{"formula": "Σ5 (310)[001] symmetric tilt grain boundary in rock-salt TaC", "xc": "r2SCAN", "largest interstitial void radius, measured to the nearest nucleus [Å]": 2.82}
{"formula": "OH-terminated a-Al2O3 (7.2 groups/nm²) following O–H* + Ru(tmm)(CO)3(g) → O–Ru(CO)3(tmm·H)*", "case": "reaction Ru(CO)3(tmm·H)* + H2 → Ru(CO)2(tmm·H)(H2)* + CO, 1.11 nm² cell, gas at 10 Pa", "xc": "transition-state theory on optB88-vdW//r2SCAN+rVV10", "remark": "not checked against measurements; one patch of a glass that a learned potential made; the precursor's own reaction is doubtful; the slab has a lower form; with estimated vibrations", "Arrhenius activation energy for desorption of the gaseous product at 250 °C [eV]": 0.24, "250 °C desorption rate constant of the gaseous product, as log10(k/s⁻¹)": 11.1}
{"formula": "normal-density amorphous SiO2 generated by bond switching", "case": "one H2O molecule, at one cell's lowest site, centred 2.11 Å from the nearest atom of the undisturbed glass, closest contact H to O 1.83 Å, at rest", "xc": "r2SCAN+rVV10", "remark": "the glass is a bond-switching model", "rigid-host harmonic frequency ω of guest mode 7 (in descending order of frequency) [cm^-1]": 440, "rigid-host harmonic frequency ω of guest mode 8 (in descending order of frequency) [cm^-1]": 360, "rigid-host harmonic frequency ω of guest mode 9 (in descending order of frequency) [cm^-1]": 200}
{"formula": "GeSi3", "sg": "P-4m2, no. 115", "case": "sodium incorporated on the germanium sublattice (NaGe), an ordered alloy", "xc": "DD-RSH-CAM", "remark": "this method missed its lab check", "(+/0) defect level above the top of the valence band [eV]": 0.12, "(+/0) defect level below the bottom of the conduction band [eV]": 0.77, "(0/−) defect level above the top of the valence band [eV]": 0.67, "(0/−) defect level below the bottom of the conduction band [eV]": 0.23}
{"formula": "vacancy of B beside a vacancy of N in free-standing monolayer h-BN", "xc": "r2SCAN+rVV10 with spin–orbit coupling", "remark": "such values missed their lab check", "(+/0) defect level above the top of the valence band [eV]": -0.78, "ε(+1/0) − E_vac [eV]": -6.83, "(0/−) defect level above the top of the valence band [eV]": 2.32, "ε(0/-1) − E_vac [eV]": -3.73}
{"formula": "wurtzite-structure Al0.75Sc0.25N with 4.17% of its cation sites occupied by In", "case": "stress-free, one quasi-random Al34Sc12In2N48 cell", "xc": "r2SCAN+rVV10", "remark": "not checked against measurements", "a lattice parameter [Å]": 3.233, "cell parameter c [Å]": 5.043}
{"formula": "LiAg2Ge", "sg": "Fm-3m", "xc": "PBEsol", "remark": "not checked against measurements", "Drude plasma frequency squared, (ħω_p,D)² [eV²]": 44.0}
{"formula": "the aqueous cleavage of the Si-O bond of SiF3-OSi(OSiH3)3 (a cluster model of SiO2) by HF", "case": "3 further explicit waters, etchant at 1 mol/L, associative path", "xc": "ωB97M-V/C-PCM//B3LYP-D4", "remark": "this method missed its lab check", "G(reactant complex) − G(separated reactants) at 25 °C [kJ/mol]": 33.1, "relative Gibbs energy of TS1 (Si-F bond forming and H transfer, 25 °C, separated reactants taken as zero) [kJ/mol]": 39.7, "Gibbs energy change from the separated reactants to the first intermediate (adduct) at 25 °C [kJ/mol]": 5.2, "Gibbs energy at 25 °C of the second transition state, where the silicon–oxygen bond forms, referenced to infinitely separated reactants [kJ/mol]": 32.8, "Gibbs free energy of the second intermediate (adduct) relative to the separated reactants at 25 °C [kJ/mol]": 22.0, "Gibbs free energy of the third intermediate (adduct) relative to the separated reactants at 25 °C [kJ/mol]": 10.4}
{"formula": "H2SO4-aided reaction of Si(NHSiH3)2(OH)-NHSiH3 (SiN cluster model) with liquid water to break the Si-N bond", "case": "3 further explicit waters, etchant at 1 mol/L, its parts already together, associative path", "xc": "ωB97M-V/C-PCM//B3LYP-D4", "remark": "this method missed its lab check", "G(reactant complex) − G(separated reactants) at 25 °C [kJ/mol]": 20.3, "G_rel of the 1st TS (forming Si–O bond, 25 °C, zero at separated reactants) [kJ/mol]": 24.9, "Gibbs energy change from the separated reactants to the first intermediate (adduct) at 25 °C [kJ/mol]": 22.0, "G_rel of the 2nd TS (H transfer, 25 °C, reference: reactants at infinite separation) [kJ/mol]": 26.6, "Gibbs free energy of the second intermediate (adduct) relative to the separated reactants at 25 °C [kJ/mol]": 24.5, "ΔG‡ of TS3 (step with 2 H transfers) with respect to the separated reactants at 25 °C [kJ/mol]": 33.5}
{"formula": "cleavage of the Ge–H bond in GeH3-H by aqueous HF", "case": "3 further explicit waters, etchant at 1 mol/L, direct path with no adduct", "xc": "ωB97M-V/SMD//B3LYP-D4", "remark": "this method missed its lab check; ωB97M-V's barriers for Ge and SiGe are far above those from measured etch rates", "maximum Gibbs energy rise from the reactants or any minimum to a later transition state at 25 °C [kJ/mol]": 142.5, "lg(k/s⁻¹) per bond from Eyring theory at 25 °C and c(etchant) = 1 mol/L": -12.2, "dilute-limit log k at 25 °C (k = second-order Eyring rate constant per bond in M⁻¹ s⁻¹)": -12.2}
{"formula": "CH3NHCH* → CH3NHC* + H* on Ru(0001)", "xc": "rev-vdW-DF2", "d(C–H) at the transition state for the bond being cleaved [Å]": 1.46, "magnitude of the TS imaginary frequency with the slab atoms held fixed [cm^-1]": 708, "Q_ads^TS (Bader, net) [e]": -0.31, "E_ZPE(TS) − E_ZPE(IS) [eV]": -0.12}
{"formula": "reaction Co(CH2CHCH2)* → Co* + CH2CHCH2* on Co/Si-terminated CoSi(100) precovered with 8.5 SiCl per nm²", "case": "1.17 nm² cell", "xc": "rev-vdW-DF2", "remark": "this method missed its lab check on clean surfaces' barriers; the search may have missed a lower arrangement of the layer; a lower path may have been missed; no saddle, and the path may rise further", "E_max(proposed path) − E(adsorbed reactant) [eV]": 0.61}
{"formula": "Si", "case": "antimony-carbon pair (Sb_Si–C_i), charge +2, spin 1/2, about Cs symmetry, nucleus: Sb with 4 Si at 2.57 to 2.68 Å, part of the defect, 3.86 Å from the atom with the most spin", "xc": "HSE06", "¹²¹Sb quadrupolar coupling constant C_Q [MHz]": -49.0, "nuclear quadrupole coupling asymmetry η": 0.24, "site spin magnetisation (Voronoi-cell integration) [electrons]": 0.001, "spin-up minus spin-down p occupation in the atom's PAW sphere [electrons]": -0.001, "d-projected spin magnetization within the atom's PAW sphere [electrons]": 0.001}
{"formula": "interstitial N at the coincidence interface of B20 CoSi(001) with Ti(0001)", "case": "one solute atom per 1.15 nm², matched at 6:15 surface cells, rotated by 0°, Ti strained by 3.4% and -0.5%", "xc": "RPBE", "remark": "not checked against measurements; an idealized interface, with no sites tried inside the Ti; the partner has distorted; the interface was relaxed in a higher electronic state", "interstitial segregation energy from bulk CoSi at the lowest-energy segregation site (negative if exothermic) [eV]": -5.14}
{"formula": "Cu(111) (clean surface)", "case": "ordered monolayer of the phosphonic acid C12H27O3P (R-PO(OH)2 → RPO3* + H2, R = dodecyl), 5.21 molecules per nm², 2 per cell", "xc": "optB88-vdW on rev-vdW-DF2 geometries", "remark": "this kind of calculation missed its lab check; such changes were mostly too negative; noisy by about 0.05 eV; includes a rearrangement of the surface; without spin, though the layer may be magnetic", "change in work function after coating (Δφ) [eV]": -0.55}
{"formula": "amorphous InGaZnO4", "case": "O atom (of a hydroxyl; neighbours Ga at 1.96 Å (which has 4 O), Zn at 2.16 Å (4 O), Ga at 2.17 Å (5 O); H at 0.984 Å; 0.98 Å from the defect) at interstitial H (charge -1; as a hydroxyl; nearest metals Zn at 2.3 Å, Ga at 2.3 Å, Ga at 2.5 Å, Ga at 2.6 Å and Zn at 2.9 Å)", "xc": "LAK ΔSCF on r2SCAN geometries", "remark": "a learned potential made the glass; it may ionize in a larger cell; metals trap two of the electrons, and in HSE06 such forms are almost never as stable as charge +1; without the cell's charged background, about 0.2 eV higher per unit of positive charge", "O 1s binding energy relative to the average for oxygen in the defect-free film [eV]": 1.10}